[RPBE on rescaled r2SCAN geometries] AlIr in Pm-3m, No. 221, Cl_{i}, most stable site, Cl next to 2 Al and 2 Ir, Cl taken from HCl with release of H2 (remark: not checked against measurements; the real crystal is probably full of vacancies, unlike this ideal one; the small cell strains the interstitial, raising its energy): E_sol (no ZPE) = 8.87 eV, energy of dissolution (r2SCAN ZPVE included) = 8.90 eV
[r2SCAN + Landauer transport] Si substituting for Mo at the asymmetric 60° grain boundary (-9 3 4)/(-5 -1 20) in C11b MoSi2, lowest arrangement found, 1.66 antisite atoms per nm² (remark: this method missed its lab check on pure metals' clean boundaries; includes any change in the boundary's own structure; sensitive to the cell, as the crystal has few channels): solute-induced increase in specific grain boundary resistance = 56.0 fΩ m²
[PBEsol + harmonic transition-state theory on rescaled r2SCAN geometries and vibrations] Ti in P63/mmc, No. 194, interstitial B (B_{i}) diffusion, in the slowest direction, along [001] (remark: the same calculation in r2SCAN missed its lab check on diffusivities): log₁₀ D (D in m²/s) at 100 °C = -22.1, log₁₀ D (D in m²/s) at 400 °C = -14.7, log₁₀ D (D in m²/s) at 800 °C = -11.3, effective activation energy of diffusivity, −k_B d(ln D)/d(1/T), at 400 °C = 1.23 eV, log₁₀[D₀/(m² s⁻¹)] at 400 °C = -5.5
[r2SCAN+rVV10] hydroxylated m-HfO2(-111) with terminal and bridging OH coverages of 2.3 and 2.3 nm⁻², O atom (in C8H13HfO; bonded to C and Hf, and to Hf of the surface) of the adsorbed product of the step O-H* + Hf(MeCp)2Me(OMe) → O-Hf(MeCp)Me(OMe)* + MeCpH, coverage 0.76 per nm² (remark: the product may have lower forms): O-C bond distance = 1.43 angstrom, O-Hf bond distance = 2.10 angstrom, d(O–Hf_surf) = 2.17 angstrom, height along the surface normal, measured from the adsorbate-free slab's topmost heavy atom = 0.5 angstrom